First-principles data

Crystal & Space group & Functional & Remark & Enthalpy of mixing ΔH_mix from the R3m end members Ba2IrAl and Ba2IrGa [meV atom⁻¹] \\
\hline
Ba4Ir2AlGa & Pm & r²SCAN+SOC & doubtful: it includes the strain energy of another functional's geometry & -1.033 \\